{"compound": "amorphous InGaZnO_x (In/Ga/Zn molar ratio 1/1/2)", "system": "In atom (with a share of the trapped electrons; neighbours O at 2.14, 2.15, 2.29 and 2.31 Å; nearest metal In at 2.80 Å; 5.02 Å from the defect) at interstitial H (charge -1; as a hydroxyl; nearest metals Ga at 2.4 Å, In at 2.6 Å, Zn at 2.9 Å, Ga at 3.1 Å and Ga at 3.3 Å)", "method": "r²SCAN", "remark": "such values missed their lab check, which had only other elements; a learned potential made the glass; metals trap two of the electrons, and in HSE06 such forms are almost never as stable as charge +1; includes a lasting rearrangement of the glass", "¹¹⁵In nuclear quadrupole coupling constant (C_Q) [MHz]": 322, "electric field gradient asymmetry parameter": 0.28}
{"compound": "scission of the Si-N bond of Si(NH2)2F-NHSiH3 (a Si3N4 model cluster) by HF2⁻ in aqueous solution", "system": "plus 2 explicit H2O, etchant conc. 1 M, proceeding associatively on a path other than the lowest found", "method": "DLPNO-CCSD(T)/CBS//B3LYP-D4 plus ωB97M-V/SMD solvation", "remark": "this method missed its lab check; ωB97M-V's Si-N barriers are far below those from measured etch rates", "effective activation Gibbs energy at 25 °C (maximum rise above the lowest preceding minimum, reactants included) [kJ mol⁻¹]": 72.5}
{"compound": "ReGa3", "space_group": "P42/mnm, no. 136", "method": "r²SCAN", "lattice constant a [Å]": 6.468, "lattice parameter c [Å]": 7.036}
{"compound": "phosphosilicate glass (PSG) with P:Si = 1:8 (Si32P4O74 model)", "system": "reaction Si-O + H2 → Si-H + H-O of one molecule with one Si-O bond, single 1.63 Å bond picked for low TS energy, attacked Si 4-fold coordinated by O, leaving O 2-fold coordinated by Si, bond angle at that O 127°", "method": "transition-state theory on r2SCAN+rVV10", "remark": "not checked against measurements; the glass is a bond-switching model; no tunnelling or back reaction", "lg A at 25 °C (prefactor A in s⁻¹, incl. ZPVE contribution)": 9.8, "log₁₀ k (k in s⁻¹, from the reactant complex, 400 °C)": -6.1, "lg r at 400 °C (reaction frequency r per bond in s⁻¹, gas uptake equilibrated at 1 bar)": -8.8, "lg A at 400 °C (prefactor A in s⁻¹, incl. ZPVE contribution)": 9.8, "log₁₀ k (k in s⁻¹, from the reactant complex, 900 °C)": 0.5, "lg r at 900 °C (reaction frequency r per bond in s⁻¹, gas uptake equilibrated at 1 bar)": -2.2}
{"compound": "H-covered Si(001)-2×1", "system": "band of the antisymmetric stretch of H bonded to two Si (one mode per cell) at the reacting site after the step H* + H* → H2(g) (with both atoms from the first of two neighbouring top atoms that aren't dimerised (SiH-H and SiH-H); each site atom also has an outer H), 2.4 nm² cell", "method": "GGA-PBEsol", "remark": "not checked against measurements; the product may have lower forms; rough, from few k-points", "IR intensity per cell summed over both in-plane directions [km/mol]": 920}
{"compound": "gas-phase bond fission of TaF3 yielding TaF2 + F", "method": "PBE0-D3(BJ)//ωB97X-D3(BJ)", "remark": "not checked against measurements; a ground state's spin is unsure", "bond dissociation energy (BDE) at 0 K [eV]": 6.32}
{"compound": "low-density amorphous InGaZnO4 (4.75 g/cm³)", "system": "O atom (bonded to 2 In and 1 Ga; 3.40 Å from the defect) at an O vacancy (charge +2; the missing O was bonded to 3 In and 1 Ga; nearest metals In at 2.0 Å, Ga at 2.2 Å, In at 2.4 Å, In at 2.8 Å and Zn at 3.5 Å)", "method": "r²SCAN", "remark": "such values missed their lab check; a learned potential made the glass", "oxygen-17 quadrupolar coupling C_Q [MHz]": 3.76, "electric field gradient asymmetry parameter": 0.63}
{"compound": "gaseous La(SiH3)Cl", "system": "name: chloro(silyl)lanthanum", "method": "ωB97M-V//ωB97X-D3(BJ)", "remark": "not checked against measurements", "IE_ad [eV]": 5.71}